Simulation summary

DFT-r2SCAN run on AlInO₃ [R3̄c], using the YAlO₃ cell parameters finished: directionally averaged hole effective mass (harmonic mean) = 0.799 m_0
DFT-PBEsol run on TiHfPb₂O₆ [Pmm2], ε_[010] = +1%, uniaxial (remark: doubtful) finished: directionally averaged hole effective mass (harmonic mean) = 0.521 m_0
GLLB-SC run on W₃S₄Se₂, free-standing 2D crystal, strained +2.4% along both in-plane axes finished: directionally averaged hole effective mass (harmonic mean) = 1.452 m_0
DFT-PBEsol run on SnPbCs₂Cl₆ [P4/m], ε_[110] = -1%, uniaxial finished: directionally averaged hole effective mass (harmonic mean) = 0.169 m_0, E_strained − E_unstrained = 0.577 meV per atom, stress along the uniaxial loading direction (positive for tension) = -0.382 GPa
DFT-r2SCAN run on TiZrHf₂O₈ [C222], +0.5% isotropic strain within the (001) plane (remark: doubtful) finished: directionally averaged hole effective mass (harmonic mean) = 2.987 m_0
DFT-PBEsol run on NaOH [R3m], +0.75% shear strain between [0001] and [11-20] (remark: doubtful) finished: directionally averaged hole effective mass (harmonic mean) = 1.363 m_0
DFT-PBE run on Al₂GaIn₃N₆ [Cm], +1% isotropic strain within the (100) plane finished: directionally averaged hole effective mass (harmonic mean) = 0.337 m_0, E_strained − E_unstrained = 2.040 meV per atom, average in-plane normal stress (+ tensile, − compressive) = 2.530 GPa
DFT-PBEsol run on calcium selenate [F4̄3m] (remark: doubtful) finished: directionally averaged hole effective mass (harmonic mean) = 1.811 m_0
DFT-PBE run on α-aluminum fluoride (remark: doubtful) finished: directionally averaged hole effective mass (harmonic mean) = 3.286 m_0
WC run on Al₄In₂Sb₃As₃ [Cm] (remark: doubtful) finished: directionally averaged hole effective mass (harmonic mean) = 0.339 m_0
DFT (LDA) run on aluminum arsenide finished: directionally averaged hole effective mass (harmonic mean) = 0.235 m_0
DFT-PBEsol run on MgHg2PbS4 [P3m1] finished: directionally averaged hole effective mass (harmonic mean) = 0.242 m_0
AM05 run on rhombohedral CuScO₂, under an applied pressure of 1.5 GPa (remark: doubtful) finished: directionally averaged hole effective mass (harmonic mean) = 0.903 m_0
rev-vdW-DF2 run on Sc3InAl2N6 [C2] finished: directionally averaged hole effective mass (harmonic mean) = 0.527 m_0
AM05 run on In2Ga2AlN5 [C2221] finished: directionally averaged hole effective mass (harmonic mean) = 0.282 m_0
PBEsol+D3 run on spinel cadmium thioaluminate [Fd3̄m] finished: directionally averaged hole effective mass (harmonic mean) = 0.624 m_0